## SnSi3Se8 (space group C2)
LDA results
remark: doubtful
reciprocal of the direction-averaged inverse hole effective mass: 0.598 m_0

## In3Ga3PSb5 (space group No. 8), Hg on the In site (HgIn) (next to 1 P and 3 Sb), 1 out of 9
r²SCAN+SOC results
remark: doubtful: it includes the strain energy of another functional's geometry
energy of substitution: 0.7 eV

## LiO2Cl, sheet
HSE06 results
VBM depth below vacuum: 6.2 eV

## Ba2ZnAsSb (space group P21/m)
vdW-DF3-opt2 results
calculated direct band gap: 0.360 eV

## K3ScF6 (space group No. 12)
HSE06 results
⟨d_NN⟩ for F: 2.022 Å

## VCo2NiSi5 (space group No. 156), (11-20)-oriented surface, 3.8 Å slab
PBEsol results
vacuum work function: 4.8 eV

## K2PbSn2Se4 (space group No. 12), (010)-oriented surface, 6.2 Å slab
r²SCAN+rVV10 results
VBM depth below vacuum: 4.6 eV

## Hf2PdSi2 (space group C2/m), Ge substituting for Si (next to 5 Hf, 3 Pd and 1 Si), 1 in 12
r²SCAN results
a: 10.19 Å
lattice constant b: 3.929 Å
lattice parameter c: 9.437 Å
⟨d⟩ from the doped site to its 9 NNs: 2.672 Å
relative change in mean atomic volume: 0.533 %